First-principles data

| compound | space group | theory | result | lab value |
|---|---|---|---|---|
| InOBr | Pmmn | r2SCAN+rVV10 | In 5s electron count per atom (filled states) 0.7; centroid of the occupied In 5s PDOS (E_VBM = 0) -4.72 eV; In 5p electron count per atom (filled states) 0.8; centroid of the occupied In 5p PDOS (E_VBM = 0) -2.63 eV; O 2p electron count per atom (filled states) 4.9; centroid of the occupied O 2p PDOS (E_VBM = 0) -2.14 eV | - |
| β-UO2(SO4) | - | DFT-r2SCAN | formation enthalpy -2.37 eV atom⁻¹ | formation enthalpy -1845.1 kJ/mol, or -2.3904 eV/atom (β, 298.15 K, solution calorimetry) |